cubic yttrium boride YB₆ [Pm-3m, cubic], Y-site Ba, 1/4 substitution
functional: SevenNet-l3i5 (machine-learned potential)
energy of substitution: -0.2 eV

monoclinic Ge₁₆SnSe₁₅ [Cm, monoclinic]
functional: SCAN+rVV10
calculated HOMO-LUMO gap: 0.156 eV

tetragonal intermetallic MoRu₃Al₂ (110) [P4/mmm, tetragonal], 8.4 Å thick
functional: hybrid DFT (HSE06)
remark: doubtful: it includes the strain energy of another functional's geometry
E_surf: 2.6 J/m²

orthorhombic intermetallic Ca₃RhCu [Pmmn, orthorhombic]
functional: GAM
remark: doubtful: it relaxed to a cell whose proportions differ from the given one's by over 8%
mean density of states in a window of roughly ±0.2 eV centred on EF: 0.608 states/eV per atom

monoclinic Y₅SiTe₅ [C2/m, monoclinic]
functional: hybrid DFT (HSE06)
remark: doubtful: it includes the strain energy of another functional's geometry
formation energy per atom: -1.6 eV atom⁻¹

orthorhombic intermetallic LaAuInGa₂ (100) [Imm2, orthorhombic], 4.3 Å thick
functional: DFT (PBEsol)
mean density of states in a window of roughly ±0.2 eV centred on EF: 0.509 states/eV per atom

BaInP [Pnma]
functional: hybrid DFT (HSE06)
mean density of states in a window of roughly ±0.4 eV centred on EF: 0.131 states/eV per atom

triclinic Ba₄PI₅ [P-1, triclinic], I-site Te (site 3 of 3), 1/15 substitution
functional: r2SCAN+D3(BJ)
remark: doubtful: it includes the strain energy of another functional's geometry
energy of substitution: 2.0 eV

monoclinic SnTeS₄ [C2/m, monoclinic], atomically thin sheet, number of layers: 3
functional: r2SCAN+D3(BJ)
calculated band gap: 0.9 eV

trigonal WMo₃SSe₇ [P3m1, trigonal]
functional: GW (G0W0@PBEsol)
calculated widest band gap in the vicinity of the Fermi level: 1.071 eV
calculated HOMO-LUMO gap: 1.071 eV

monoclinic hafnium zirconium nitride Hf₃Zr₂N₄ (110) [C2/m, monoclinic], 6.0 Å thick
functional: DFT (r2SCAN)
E_surf: 2.7 J/m²

rhombohedral Ga₃AlAs₃Sb (11-20) [R3m, rhombohedral], 6.1 Å thick
functional: SevenNet-0 (machine-learned potential)
E_surf: 0.5 J/m²

tetragonal zirconium titanium arsenide ZrTiAs (100) [I4/mmm, tetragonal], 7.5 Å thick
functional: DFT (PBEsol)
E_surf: 2.1 J/m²

LaTaN2O [Pbcm]
functional: hybrid DFT (HSE06)
formation energy per atom: -2.1 eV atom⁻¹

SrVAlS4 [P4/nbm]
functional: hybrid DFT (HSE06)
formation energy per atom: -1.6 eV atom⁻¹

tetragonal TaWGeSi₃ [P4mm, tetragonal], W-site Zr, 1/4 substitution
functional: r2SCAN+SOC
energy of substitution: -0.4 eV

orthorhombic zirconium molybdenum oxide ZrMoO₄ (100) [Cmmm, orthorhombic], 10.0 Å thick
functional: DFT (PBEsol)
work function: 4.7 eV

zircon-type TbVO₄ (100), 10.7 Å thick
functional: PET-OMat-S (machine-learned potential)
E_surf: 0.5 J/m²

Sn3Si4C3 [Cm]
functional: PET-MAD-S 1.6 (machine-learned potential)
formation energy per atom: 0.4 eV atom⁻¹

RhIn4 [P2/m]
functional: HSEsol
mean density of states in a window of roughly ±0.4 eV centred on EF: 0.412 states/eV per atom

ZnTa2O6 [P42/mnm], Ni substituting for Zn, 1 in 4
functional: DFT (r2SCAN)
energy of substitution: 0.8 eV

tetragonal potassium indium bromide K₃In₂Br₅ (110) [I4/mmm, tetragonal], 9.8 Å thick
functional: r2SCAN+SOC
remark: doubtful: it includes the strain energy of another functional's geometry
E_surf: 0.1 J/m²

hexagonal cobalt molybdenum phosphide CoMoP₂ (11-20) [P6₃/mmc, hexagonal], 8.2 Å thick
functional: N12
work function: 4.4 eV

orthorhombic iron nickel telluride Fe₂NiTe₂ [Ibam, orthorhombic]
functional: r2SCAN+D3(BJ)
mean density of states in a window of roughly ±0.2 eV centred on EF: 0.625 states/eV per atom
spin polarization around the Fermi energy: -31.76 %
max. atomic spin moment ms: 3.131 μB

orthorhombic intermetallic AuGa [Pnma, orthorhombic], Au-site Ni, 1/16 substitution
functional: hybrid DFT (HSE06)
mean density of states in a window of roughly ±0.4 eV centred on EF: 0.217 states/eV per atom

Ti4Pd4Zn [I4/mmm], (001) surface, 3.8 Å film
functional: vdW-DF-cx
remark: doubtful: it includes the strain energy of another functional's geometry
E_surf: 2.2 J/m²

CoO [P63mc], (11-20) surface, 8.6 Å film
functional: hybrid DFT (HSE06)
remark: not the ground state; doubtful
VBM depth below vacuum: 6.5 eV

tetragonal intermetallic Ru₂CoCuAl₄ (110) [P4mm, tetragonal], 6.3 Å thick
functional: HISS
mean density of states in a window of roughly ±0.2 eV centred on EF: 0.253 states/eV per atom
spin polarization around the Fermi energy: 16.07 %
max. atomic spin moment ms: 1.808 μB

tetragonal sodium magnesium tin selenide Na₂MgSnSe₄ (100) [I-4, tetragonal], 6.9 Å thick
functional: DFT-LDA
calculated smallest valence-to-conduction band gap at the same k-point: 1.701 eV

β-OsP4 [P-1]
functional: DFT (r2SCAN)
formation energy per atom: -0.5 eV atom⁻¹

CaMgCu [Pbcm], Al substituting for Mg, 1 in 8
functional: hybrid DFT (HSE06)
mean density of states in a window of roughly ±0.4 eV centred on EF: 0.408 states/eV per atom

trigonal scandium hafnium nitride ScHf₂N₃ (11-20) [P-3m1, trigonal], 9.5 Å thick
functional: mBEEF
work function: 3.2 eV